Calculated properties

## gaseous OF2, name: oxygen difluoride
CCSD(T)//ωB97X-D3(BJ) results
remark: not checked against measurements
vertical ionization energy: 13.18 eV
adiabatic electron affinity (the anion is much stretched): 2.33 eV
anion vertical detachment energy (the anion is much stretched): 3.95 eV

## wurtzite GaN with 33.3% Y on the cation sublattice, (0001) film at -3% biaxial strain, one quasi-random Ga32Y16N48 cell, uniform polarization reversal through the layered hexagonal structure
r²SCAN+rVV10 results
remark: this method missed its lab check; real films switch at far lower fields
intrinsic coercive field from the path's steepest slope (forward): 39.8 MV/cm
intrinsic coercive field from the path's steepest slope (backward): 40.6 MV/cm

## dissociation step *CH3OH → *CH3 + *OH on F/Mo(110) with 10.7 F atoms per nm² already on the surface, 1.12 nm² cell
harmonic transition-state theory on RPBE//rev-vdW-DF2 results
remark: the layer rearranges into a lower form than its reference; the layer has a lower arrangement that the search missed; counts from the reactant's rearranged layer; the top may be too high, as its layer is in a higher form than the reactant's
log10 of the forward rate constant in s⁻¹ (200 °C): 2.3
log10 of the forward rate constant in s⁻¹ (300 °C): 4.4
log10 of the forward rate constant in s⁻¹ (400 °C): 5.9

## rearranged, initially bare β-Si3N4(0001) with 0.7 N/nm² each replaced by 3 F, 1.50 nm² cell
r²SCAN+rVV10 results
remark: a rebuilt layer, which a real surface needn't reach
highest occupied level of the slab's upper half (relative to vacuum): -6.66 eV
lowest unoccupied level of the slab's upper half (relative to vacuum): -3.46 eV

## β-Ga2O3 in C2/m, Li on Ga's site next to N on O's site, in its lowest form at each charge
DD-r²SCAN results
remark: the supercell may bias an open shell's anisotropy; not checked against measurements
lowest principal value of the elastic dipole (positive if it expands the crystal) (charge +2, Fermi level at the valence band top): -1.0 eV
middle principal value of the elastic dipole (positive if it expands the crystal) (charge +2, Fermi level at the valence band top): 1.7 eV
highest principal value of the elastic dipole (positive if it expands the crystal) (charge +2, Fermi level at the valence band top): 11.5 eV

## amorphous InGaZnO4, In atom (bonded to 5 O; to 6 O without the defect; 2.37 Å from the defect) at an O vacancy (charge 0; the missing O was bonded to 1 In and 3 Ga; nearest metals Ga at 1.8 Å, Ga at 2.3 Å, Ga at 2.3 Å, In at 2.4 Å and Ga at 3.6 Å)
r²SCAN results
remark: not checked against measurements; a learned potential made the glass; it may ionize in a larger cell; with the core hole its sign may differ
initial-state In 1s binding-energy shift (relative to its element's mean in the defect-free film): 0.10 eV
initial-state In 1s binding-energy shift (relative to the same atom without the defect): 0.16 eV

## gas-phase reaction CrO2Br2 → CrO2Br + Br
r²SCAN-D4//PBE0-D3(BJ) results
bond dissociation enthalpy at 298 K: 275.9 kJ/mol

## CoSi2(111) slab with one Sc atom substituted at the Co site 0.7 Å below its Si-terminated surface, Sc relaxes off the site
rev-vdW-DF2 results
remark: this method missed its lab check on pure metals; the thin clean slab is slightly more stable with its upper planes slid; metastable, as a structure with a displaced host atom lies lower
substitution energy (Sc taken from solid Sc, Co returned to ferromagnetic solid Co): 0.62 eV

## the aqueous equilibrium [Ce(H2O)9]⁴⁺ + Cl⁻ ⇌ [CeCl(H2O)7]³⁺ + 2 H2O
PBE0-D3(BJ)/SMD//B3LYP-D4 with 12 explicit outer waters results
remark: the same calculation in ωB97M-V/SMD missed its lab check; the method's mean absolute error on like measurements is 2.2 log units
log10 of the binding constant at 25 °C: 2.7

## the reaction CHC(O)O* → CO2* + CH* on Ru(10-11)
r²SCAN+rVV10//rev-vdW-DF2 results
remark: the same calculation in rev-vdW-DF2 missed its lab check
activation barrier from the adsorbed reactant: 0.54 eV

## the reaction cyclo[CCCHCHCHCH]* → CHCHCHCHCC* on Mo/N-terminated β-Mo2N(001)
rev-vdW-DF2 results
remark: not checked against measurements
reaction energy (each species adsorbed separately): 0.38 eV

## cubic calcium difluoride (CaF2) in Fm-3m, No. 225, substitutional N impurity at the F site
HSE06 results
distance from the N atom to its nearest neighbour, F (charge +1): 1.47 Å
displacement of the N atom from the lattice site (charge +1): 1.03 Å
distance from the N atom to its nearest neighbour, Ca (charge -1): 2.28 Å
displacement of the N atom from the lattice site (charge -1): 0.00 Å
distance from the N atom to its nearest neighbour, Ca (charge -2): 2.16 Å
displacement of the N atom from the lattice site (charge -2): 0.00 Å

## gaseous SiH(OMe)2, name: hydridodimethoxosilicon
ωB97X-D3(BJ) results
Si-H distance (center to ligand): 1.499 Å
shortest Si-O distance (center to ligand): 1.638 Å
longest Si-O distance (center to ligand): 1.650 Å
smallest H-Si-O angle: 106 degrees
largest H-Si-O angle: 110 degrees
O-Si-O angle: 108 degrees

## gas-phase reaction SiH3(OtBu) → SiH3(OH) + Me2C=CH2
transition-state theory on ωB97M-V//PBE0-D3(BJ) results
remark: not checked against measurements
log10 of the high-pressure rate constant in s⁻¹ (200 °C): -12.0
log10 of the high-pressure rate constant in s⁻¹ (300 °C): -7.5
log10 of the high-pressure rate constant in s⁻¹ (400 °C): -4.4

## 3C-carborundum, substitutional Cd impurity at the Si site, charge -2, no free-carrier scattering, 1e20 defects/cm³, 300 K, relaxation-time approximation
HSE06 (partly with r²SCAN force constants) + T-matrix and Boltzmann transport results
remark: the same calculation in r2SCAN missed its lab check on dopants that give free carriers; the defect's scattering is probably a little low; may not be converged in the phonon mesh; from a small supercell, whose images affect the defect strongly
phonon frequency (below which 50% of the heat is carried): 2.8 THz
phonon mean free path (below which 50% of the heat is carried): 430 nm

## PH2(ads) on RhAl(110) with Al/Rh termination
rev-vdW-DF2 results
shortest bond from adsorbate P to surface Rh: 2.33 Å
shortest bond from adsorbate P to surface Al: 2.91 Å
P-H bond length within the adsorbate: 1.43 Å